1. alpha-quartz O₂Si, Ge–Ga defect pair (Ge_{Si}–Ga_{Si}), charge 0, spin 1/2, about C1 symmetry, nucleus: Si with 4 O at 1.59 to 1.62 Å, 3.52 Å from the atom with the most spin: r²SCAN on HSE06 geometries (remark: HSE06, which gave the structure, may spread the hole too far) net spin on the atom (in its Voronoi cell) -0.001 electrons
2. cassiterite (O₂Sn), Mn-on-Sn substitution (Mn_{Sn}), charge -1, spin 2, about C2h symmetry, nucleus: Sn with 6 O at 2.01 to 2.09 Å, 3.16 Å from the atom with the most spin, mean of 2 alike: r²SCAN on HSE06 geometries net spin on the atom (in its Voronoi cell) 0.005 electrons
3. Si, Re interstitial (Reᵢ), charge 0, spin 1/2, about D2 symmetry, nucleus: Si with 4 Si at 2.35 to 2.39 Å and 1 Re at 2.72 Å, 2.72 Å from the atom with the most spin, mean of 2 alike, the lower in axial coupling's size of 2 such: PBEsol on HSE06 geometries (remark: not a gapped ground state in this method) net spin on the atom (in its Voronoi cell) 0.010 electrons
4. HfO₂ [Pca2₁, #29], La-on-Hf substitution (La_{Hf}), charge 0, spin 1/2, about C1 symmetry, nucleus: Hf with 7 O at 2.04 to 2.25 Å, 3.13 Å from the atom with the most spin: PBEsol on HSE06 geometries (remark: a lower, rearranged state exists; the electron may be partly the host's own) net spin on the atom (in its Voronoi cell) -0.004 electrons